DFT results

Within r2SCAN + spin-orbit coupling, C8H9NO6 (space group P-1) is found to have a hole-band spin splitting of 0.00 meV, a valence-band linear Rashba/Dresselhaus spin-splitting coefficient of 0.00 eV Å, a conduction-band spin splitting of 0.00 meV and a CB spin-splitting coefficient α of 0.00 eV Å.

Within r2SCAN + spin-orbit coupling, Ba4PHS2 (space group Imma) is found to have a hole-band spin splitting of 0.00 meV, a valence-band linear Rashba/Dresselhaus spin-splitting coefficient of 0.00 eV Å, a conduction-band spin splitting of 0.00 meV and a CB spin-splitting coefficient α of 0.00 eV Å.

La2CuInS5 (space group Cmc21) was studied in r2SCAN + spin-orbit coupling, where its hole-band spin splitting equals 0.00 meV, its valence-band linear Rashba/Dresselhaus spin-splitting coefficient equals 0.10 eV Å and its conduction-band spin splitting equals 0.00 meV.

C13H11BrO5 (space group P-1) was studied in r2SCAN + spin-orbit coupling, where its hole-band spin splitting equals 0.00 meV, its valence-band linear Rashba/Dresselhaus spin-splitting coefficient equals 0.00 eV Å, its conduction-band spin splitting equals 0.00 meV and its CB spin-splitting coefficient α equals 0.00 eV Å.

Ca2AuP (calcium gold phosphide) (space group Fm-3m) was studied in r2SCAN + spin-orbit coupling, where its hole-band spin splitting equals 0.00 meV, its valence-band linear Rashba/Dresselhaus spin-splitting coefficient equals 0.00 eV Å, its conduction-band spin splitting equals 0.00 meV and its CB spin-splitting coefficient α equals 0.00 eV Å.

Within r2SCAN + spin-orbit coupling, K6Si2O7 (space group P21/c) is found to have a hole-band spin splitting of 0.00 meV, a valence-band linear Rashba/Dresselhaus spin-splitting coefficient of 0.00 eV Å, a conduction-band spin splitting of 0.00 meV and a CB spin-splitting coefficient α of 0.00 eV Å.

MgZnW2N4 (magnesium zinc tungsten nitride) (space group P-3m1) was studied in r2SCAN + spin-orbit coupling, where its hole-band spin splitting equals 0.00 meV, its valence-band linear Rashba/Dresselhaus spin-splitting coefficient equals 0.00 eV Å, its conduction-band spin splitting equals 0.00 meV and its CB spin-splitting coefficient α equals 0.00 eV Å.

AgHF4 (space group Cmcm) was studied in r2SCAN + spin-orbit coupling, where its hole-band spin splitting equals 0.00 meV, its valence-band linear Rashba/Dresselhaus spin-splitting coefficient equals 0.00 eV Å, its conduction-band spin splitting equals 0.00 meV and its CB spin-splitting coefficient α equals 0.00 eV Å.